rhombohedral Bi2GeTe4 (0001) grown on cubic InP (111)A, coincidence cell 2 by r2SCAN+rVV10 -> work of separation (WoS) 0.390 J m⁻², shortest nearest-neighbor distance across the interface 3.19 Å, interfacial dipole energy -0.382 eV
film of Al (111) on rhombohedral trifluoride-type AlF3 (10−10) by r2SCAN+rVV10 (remark: this method failed a lab check: a work of adhesion's change between two substrates) -> interfacial cleavage energy 0.160 J m⁻², metal–substrate work of adhesion Wa (not exceeding 2σ_metal) 0.161 J m⁻², wetting angle 148 °
tetragonal TiAl3 (001) grown on tetragonal MgSiAs2 (101) by r2SCAN+rVV10 (remark: this method failed a lab check: work of separation) -> work of separation (WoS) 2.04 J m⁻²
Fm-3m Ag(110) on P4/mmm K2PtCl4(100) by r2SCAN+rVV10 (remark: this method failed a lab check: work of separation) -> work of separation (WoS) 0.377 J m⁻²
MoSeS on WSSe by r2SCAN+rVV10 -> interlayer binding energy per unit area 17.8 meV/Å^2, vertical distance between the layers 3.48 Å, interface dipole potential step 0.0864 eV
GaAs/AlAs (substrate: AlAs0.3125P0.6875(110)) by HSE06 + spin-orbit coupling -> conduction-band edge of AlAs above that of GaAs -0.381 eV, valence-band edge of GaAs above that of AlAs 0.578 eV, calculated Eg(GaAs) 1.44 eV, calculated Eg(AlAs) 1.64 eV [experimental value: the interface of GaAs with AlAs: conduction band offset = 0.29 eV (AlAs's edge is the higher, 300 K), valence band offset = 0.42 eV (GaAs's edge is the higher)]
Ba4P2O [Cmce, No. 64] by r2SCAN+rVV10 -> mass density 4.73 g/cm^3, energy relative to the most stable decomposition products -14 meV per atom, cohesive energy Ec 4.41 eV per atom
hexagonal HfB2 (10-11) grown on tetragonal AcOBr (001) by r2SCAN+rVV10 (remark: this method failed a lab check: work of separation) -> work of separation (WoS) 0.386 J m⁻²
hexagonal Dy (0001) grown on cubic Dy2O3 (110) by r2SCAN+rVV10 (remark: this method failed a lab check: work of separation) -> work of separation (WoS) 1.91 J m⁻²
rhombohedral Ni3Se2 (10-11) grown on cubic TiPtSn (110) by r2SCAN+rVV10 -> shortest nearest-neighbor distance across the interface 2.34 Å, interfacial dipole energy 0.224 eV
hexagonal Cd (10-10) grown on hexagonal YCuO2 (11-20) by r2SCAN+rVV10 (remark: this method failed a lab check: work of separation) -> work of separation (WoS) 0.864 J m⁻²
GaSb0.8125As0.1875/GaSb0.5As0.5 (substrate: InP(001)) by HSE06 + spin-orbit coupling -> conduction-band edge of GaSb0.5As0.5 above that of GaSb0.8125As0.1875 -0.189 eV, valence-band edge of GaSb0.8125As0.1875 above that of GaSb0.5As0.5 0.300 eV, calculated Eg(GaAs0.1875Sb0.8125) 0.630 eV, calculated Eg(GaAs0.5Sb0.5) 0.741 eV
Nb2TiC2(131) slab [C2/c, No. 15] by r2SCAN -> surface energy 2.14 J m⁻²
WTeSe/PtTe2 van der Waals heterostructure by r2SCAN+rVV10 with HSE06 band edges -> conduction-band edge of WTeSe above that of PtTe2 0.0500 eV
tetragonal Na2HgO2 (110) grown on tetragonal CuInS2 (110) by r2SCAN+rVV10 with HSE06 band edges -> valence-band edge of Na2HgO2 above that of CuInS2 -1.86 eV, conduction-band edge of Na2HgO2 above that of CuInS2 -0.258 eV
Fm-3m AgCl(100) on P-3m1 SrMg2Sb2(0001) by r2SCAN+rVV10 with HSE06 band edges -> valence-band edge of AgCl above that of SrMg2Sb2 -1.44 eV, conduction-band edge of AgCl above that of SrMg2Sb2 -0.379 eV